Simulation summary

CuPt-ordered GaAs0.5Sb0.5 (space group R3m), (11-20) face, 6.3 Å thick film; LDA (remark: doubtful); electronic density of states near the Fermi level (within about 0.2 eV): 0.074 states/eV per atom
β-nickel(II) sulfide, (11-20) face, 9.4 Å thick film; optB86b-vdW (remark: doubtful); electronic density of states near the Fermi level (within about 0.2 eV): 0.464 states/eV per atom
MoP (molybdenum phosphide), (10-10)-oriented slab, approx. thickness 14 Å, As instead of the outermost P; r2SCAN; electronic density of states near the Fermi level (within about 0.2 eV): 0.461 states/eV per atom
RhLaGe3 (space group I4mm), (100) face, 8.8 Å thick film; WC; electronic density of states near the Fermi level (within about 0.2 eV): 0.485 states/eV per atom
ordered Na0.5Li0.5Ga4 (space group C2/m), (010) face, 8.4 Å thick film; r2SCAN+D3(BJ)-ATM (remark: doubtful); electronic density of states near the Fermi level (within about 0.2 eV): 0.243 states/eV per atom
L12 Pd3Fe (space group Pm-3m), (111) surface, 11.0 Å film; LDA (remark: doubtful); electronic density of states near the Fermi level (within about 0.2 eV): 1.013 states/eV per atom; degree of spin polarisation around E_F: -37.21 %
Ti2TaC3 (space group Immm); PBEsol; electronic density of states near the Fermi level (within about 0.2 eV): 0.276 states/eV per atom
NiFeP4 (space group P2/m), (110) face, 7.5 Å thick film; LDA (remark: doubtful); electronic density of states near the Fermi level (within about 0.2 eV): 0.401 states/eV per atom